First-principles data

Formula & Symmetry & System & Theory & Remark & Result & measured \\
\hline
tetragonal BeO$_{6}$P$_{2}$ & I-42d, tetragonal & - & HSE06 hybrid DFT & - & theoretical minimum direct band gap 8.30 eV & - \\
tetragonal BeN$_{2}$Sr$_{2}$ & I4/mmm, tetragonal & - & HSE06 hybrid DFT & - & theoretical minimum direct band gap 1.83 eV & - \\
triclinic AlO$_{4}$P & P-1, triclinic & - & HSE06 hybrid DFT & - & theoretical minimum direct band gap 7.55 eV & - \\
tetragonal ordered KBr$_{0.5}$Cl$_{0.5}$ & I4$_{1}$/amd, tetragonal & - & HSEsol & - & theoretical minimum direct band gap 5.86 eV; crystallographic density D$_{x}$ 2.45 g/cm3 & - \\
orthorhombic LiNdO$_{2}$ & Pmmn, orthorhombic & - & HSE06 hybrid DFT & 4f levels left out & theoretical minimum direct band gap 3.90 eV & - \\
monoclinic F$_{2}$Mn$_{7}$O$_{6}$ & Cm, monoclinic & - & r²SCAN+U & - & theoretical minimum direct band gap 1.04 eV & - \\
tetragonal AgInTe$_{2}$ & P-4m2, tetragonal & - & r²SCAN+rVV10 & - & theoretical minimum direct band gap 0.26 eV & AgInTe2 (I-42d): smallest direct gap = 1.12 eV (300 K, absorption) \\
tetragonal F$_{5}$Re & I4/m, tetragonal & - & r²SCAN+rVV10 & - & theoretical minimum direct band gap 1.22 eV & - \\
rhombohedral Ba$_{2}$LaO$_{6}$Ta & R-3, rhombohedral & - & HSE06 hybrid DFT & - & theoretical minimum direct band gap 5.28 eV & - \\
CaHf3Se6Cl2 & R-3m & - & HSE06 hybrid DFT & - & theoretical minimum direct band gap 2.29 eV & - \\
rhombohedral BF$_{4}$Rb & R3m, rhombohedral & - & HSE06 hybrid DFT & - & theoretical minimum direct band gap 10.32 eV & - \\
orthorhombic CuPS & Pnma, orthorhombic & - & HSEsol & - & theoretical minimum direct band gap 0.66 eV; crystallographic density D$_{x}$ 4.12 g/cm3; energy relative to competing phases 20 meV/atom & - \\
tetragonal H$_{4}$Na$_{2}$Pd & I4/mmm, tetragonal & - & HSE06 hybrid DFT & - & theoretical minimum direct band gap 3.46 eV & - \\
tetragonal BiIO$_{3}$Ra$_{2}$ & P4/nmm, tetragonal & - & HSE06 hybrid DFT & - & theoretical minimum direct band gap 2.04 eV & - \\
NaMgSb & F-43m & - & HSE06 hybrid DFT & - & theoretical minimum direct band gap 1.80 eV & - \\
RbBaAs & P63/mmc & - & r2SCAN meta-GGA & - & theoretical minimum direct band gap 1.20 eV & - \\
rhombohedral FHoO & R-3m, rhombohedral & - & HSE06 hybrid DFT & 4f levels left out & theoretical minimum direct band gap 6.79 eV & - \\
triclinic ClRe$_{3}$S$_{2}$Te$_{2}$ & P-1, triclinic & - & HSE06 hybrid DFT & - & theoretical minimum direct band gap 1.59 eV & - \\
trigonal IrNaSe$_{2}$ & P-3m1, trigonal & - & r²SCAN+rVV10 & - & theoretical minimum direct band gap 1.25 eV & - \\
rhombohedral perovskite BaCeO$_{3}$ & - & - & HSE06 hybrid DFT & - & theoretical minimum direct band gap 4.13 eV & BaCeO3 (Pnma): optical gap = 3.1 eV (powder, onset of absorption edge, air-annealed, optical transmission) \\
hexagonal BrClHSc & P6$_{3}$mc, hexagonal & - & HSE06 hybrid DFT & - & theoretical minimum direct band gap 3.96 eV & - \\
rhombohedral B$_{2}$HfO$_{6}$Zn & R-3, rhombohedral & - & DFT (PBE) & - & theoretical minimum direct band gap 4.73 eV & - \\
tetragonal O$_{6}$Sr$_{2}$TaW & I4/m, tetragonal & - & HSE06 hybrid DFT & - & theoretical minimum direct band gap 1.13 eV & - \\
triclinic BrI$_{4}$NbZr & P-1, triclinic & - & HSE06 hybrid DFT & - & theoretical minimum direct band gap 1.59 eV & - \\
hexagonal CsS$_{6}$Sn$_{2}$Y & P6$_{3}$/mcm, hexagonal & - & DFT (PBE) & - & theoretical minimum direct band gap 1.74 eV & - \\
monoclinic Br$_{4}$Cs$_{2}$I$_{5}$Ta$_{3}$ & C2/m, monoclinic & - & HSE06 hybrid DFT & - & theoretical minimum direct band gap 1.77 eV; theoretical E$_{g}$^SOC 1.65 eV & - \\
cubic C$_{6}$CoK$_{2}$N$_{6}$Na & Fm-3m, cubic & no spin & r²SCAN+rVV10 & - & theoretical minimum direct band gap 4.94 eV & - \\
monoclinic As$_{2}$BeCs$_{2}$ & C2/c, monoclinic & - & HSEsol & - & theoretical minimum direct band gap 2.19 eV; crystallographic density D$_{x}$ 4.47 g/cm3; energy relative to competing phases 130 meV/atom & - \\
LiTiVO5 & Aem2 & - & HSE06 hybrid DFT & - & theoretical minimum direct band gap 3.93 eV & - \\
Re3Se4Cl & P-1 & - & HSE06 hybrid DFT & - & theoretical minimum direct band gap 1.91 eV & - \\
KCrSe2 & R3m & - & HSE06 hybrid DFT & - & theoretical minimum direct band gap 2.13 eV & - \\
rhombohedral Li$_{7}$O$_{6}$Sb & R3, rhombohedral & - & HSE06 hybrid DFT & - & theoretical minimum direct band gap 5.74 eV & - \\